Simulation summary

| formula | space group | case | functional | remark | result |
|---|---|---|---|---|---|
| (Al, V):HfO2, antipolar orthorhombic Pbca, Al/(all cations) = 3.12%, V/(all cations) = 3.12% | - | σ = 0, single SQS configuration, Hf30AlVO64 | r²SCAN | not checked against measurements | shortest edge of the pseudocubic cell 4.988 Å; middle edge of the pseudocubic cell 5.047 Å; longest edge of the pseudocubic cell 5.203 Å |
| SiO2-on-Si3N4 structure | - | Si atom (bonded to 1 O at 1.64 Å and 3 N at 1.75 to 1.78 Å; 3.6 Å from the defect's centre; 1.6 Å into the amorphous Si3N4 from the interface) at an N vacancy with added Cl (charge +2; 1.9 Å into the amorphous SiO2 from the interface) in a stack | PBEsol ΔSCF on HSE06 geometries | atoms' shifts narrowly missed their lab check; one small model of the interface; atoms move off their sites; the frozen core made Si's shifts 12% too large in test molecules | core-level Si 2p binding-energy shift (relative to the same atom without the defect) 1.29 eV; initial-state part of the Si 2p shift (relative to the same atom without the defect) 1.46 eV; final-state (screening) part of the Si 2p shift (relative to the same atom without the defect) -0.17 eV |
| an O vacancy with added 2 H near the interface of orthorhombic Hf0.5Zr0.5O2(100) on amorphous Al2O3 | - | 0.0 Å into the amorphous Al2O3 from interface 1 | HSE | one site in one model; a metastable level; the passivant doesn't stay bonded at the defect; a nearby site is lower; a lower state of another sort isn't counted; its depth differs with its charge; this method missed its lab check | transition level above valence band of orthorhombic Hf0.5Zr0.5O2 (+4/+3) 4.17 eV |
| aqueous cleavage of the Sn-O bond of Sn(CH3)2(OH)-OSn(OH)2CH3 (a cluster model of a tin-oxo resist) by F⁻ | - | 3 additional explicit water molecules, 1 M etchant, pathway in which the metal first binds the incoming group | ωB97M-V/C-PCM//B3LYP-D4 | this method missed its lab check; no saddle was found, so a constrained structure stands in for it; includes the metal's uptake of water; the metal may hold too few waters; forms with a further bridge, which can be much lower, were left out | Gibbs energy of the second transition state relative to the separated reactants (Sn-O breaks, 25 °C) 8.2 kJ/mol |
| diamond cubic elemental silicon | - | substitutional zinc paired with substitutional sulfur, lowest-energy configuration for each charge state | HSE | - | relaxation volume (charge 0) 1.1 Å³; slope of the formation energy with tensile biaxial strain in the (001) plane (charge 0) -8 meV/%; slope of the formation energy with tensile strain under uniaxial stress along [110] (charge 0) -4 meV/% |
| Ti adatom on Zn(0001) | - | - | transition-state theory on RPBE with r²SCAN+rVV10's prefactor | the same calculation in r2SCAN+rVV10 missed its lab check on barriers; functionals disagree on its spin | rate per path of hopping in the easiest direction (25 °C) 350 s⁻¹; rate per path of hopping in the easiest direction (100 °C) 41000 s⁻¹; rate per path of hopping in the easiest direction (250 °C) 9.6e+06 s⁻¹; rate per path of hopping in the easiest direction (400 °C) 2e+08 s⁻¹ |
| SiMe3Cl adsorbed on GaAs(110), with one OH on each top Ga and one H on each top As | - | coverage 0.74 per nm², reacted: split into SiC3H9 (on O) and Cl (on Ga), 1 Si-Cl bond opened | HSE06-D3//r²SCAN+rVV10 | not checked against measurements; the surface is metastable, as it has a lower form; other products may be lower | reactive adsorption energy from the gas (negative if exothermic) -1.50 eV |
| (0001)-oriented α-Al2O3 with its surface hydroxylated to 15.3 bridging OH per nm² | - | O atom (in a molecule with no bond to the surface; bonded to C; one of 3 alike) of intact adsorbed tricarbonyl(1,3-cyclohexadiene)ruthenium, θ = 0.73 nm⁻² | r²SCAN+rVV10 | - | bond length O-C 1.15 Å; height above the adsorbate-free surface's top heavy atom 2.8 Å |
| V_Ga near the interface of SiO2 with the (1-100) face of GaN | - | in the GaN, 0.6 Å away from interface 2, site bonded to 3 nitrogen and 1 oxygen atoms | HSE | one site in one model; one charge is only metastable; includes a wider rearrangement of the stack; not converged with the cell's size; this method missed its lab check | transition level above valence band of GaN (0/-1) 3.36 eV; transition level below conduction band of GaN (0/-1) -0.15 eV; transition level above valence band of amorphous SiO2 (0/-1) 4.63 eV; transition level below conduction band of amorphous SiO2 (0/-1) 2.84 eV |
| Si0.5Ge0.5(100)-(2×1):H (one H per dimer atom) | - | etch step (*Si)GeH3 → *SiH + GeH2(g) (GeH2 leaving; once the site has reacted with 2 H2), 1.22 nm² cell, at the germanium atom that initially has bonds of 1.53, 1.53 and 1.54 Å to hydrogen and 2.40 Å to silicon and loses the 1.53 and 2.40 Å bonds | HSE06-D3(BJ)//r²SCAN+rVV10 | its k-points omit Γ, so the gap may be too wide; may include the relief of strain in an etched pit; one random arrangement of the alloy | computed gap of the thin slab with its surface states (after the step, with any gaseous product gone) 2.23 eV; highest occupied level of the slab (after the step, with any gaseous product gone, relative to vacuum) -5.31 eV; lowest unoccupied level of the slab (after the step, with any gaseous product gone, relative to vacuum) -3.07 eV |
| 2H-aluminium nitride | - | nitrogen-site oxygen paired with aluminum-site lithium, charge 0, spin 1/2, about Cs symmetry, nucleus: O with 3 Al at 1.86 to 1.88 Å and 1 Li at 2.03 Å, part of the defect, 3.42 Å from the atom with the most spin | HSE | - | isotropic ¹⁷O hyperfine coupling a -0.11 MHz; axial ¹⁷O hyperfine coupling b (A∥ = a + 2b) -0.64 MHz; quadrupole coupling eQVzz/h of ¹⁷O 2.51 MHz; field-gradient asymmetry η 0.00; net spin on the atom (in its Voronoi cell) 0.002 electrons; net p spin on the atom (in its PAW sphere) 0.002 electrons |
| MgZnSe2 | P-4m2, No. 115 | magnesium-site tantalum, chemically ordered alloy | DD-RSH-CAM | a charge may not be stable | lowest stable charge -1 e |